Cd2Cu2SiGe (space group P-6m2) was studied in PBEsol, where its frequency of the lowest Γ-point optical mode (negative values denote imaginary frequencies) equals -61.95 cm⁻¹. Within r2SCAN, SrRhSi (space group P4/nmm, #129) (at the lattice parameters of SrCoSi) is found to have a frequency of the lowest Γ-point optical mode (negative values denote imaginary frequencies) of 94.43 cm⁻¹. Mg2Cd2HgTe5 (space group R3m, #160) (-2.4% (0001) biaxial strain) was studied in r2SCAN, where its frequency of the lowest Γ-point optical mode (negative values denote imaginary frequencies) equals 17.66 cm⁻¹. LaPd2Ag3 (space group P6/mmm, #191) was studied in PBEsol, where its frequency of the lowest Γ-point optical mode (negative values denote imaginary frequencies) equals 41.59 cm⁻¹, its 300 K lattice-scattering resistivity in the basal plane equals 16.78 micro-ohm cm, its phonon-limited resistivity along the c axis at room temperature equals 8.651 micro-ohm cm, its e-ph coupling constant equals 0.144 and its 300 K electron mean free path equals 19.85 nm. Within PBEsol, TlInRuH6 (space group P312, #149) is found to have a frequency of the lowest Γ-point optical mode (negative values denote imaginary frequencies) of 53.35 cm⁻¹. Within PET-OMat-S (machine-learned potential), Hg7S3SeTe3 (space group R3m, #160) is found to have a frequency of the lowest Γ-point optical mode (negative values denote imaginary frequencies) of 13.49 cm⁻¹. Within PET-OMat-S (machine-learned potential), Ir3Co (space group Pm-3m) (on the lattice of Ir3Rh) is found to have a frequency of the lowest Γ-point optical mode (negative values denote imaginary frequencies) of 87.78 cm⁻¹. Zn2SnSiAs4 (space group I-42m, #121) (+1.6% (001) biaxial strain) was studied in r2SCAN, where its frequency of the lowest Γ-point optical mode (negative values denote imaginary frequencies) equals 72.29 cm⁻¹.